Computed values

In3As2Sb [P-3m1, #164], neutral indium-on-arsenic antisite defect (In(As)), 24-atom simulation cell, with respect to the elemental phases by PET-OMat-S (machine-learned potential) => ΔEf 0.36 eV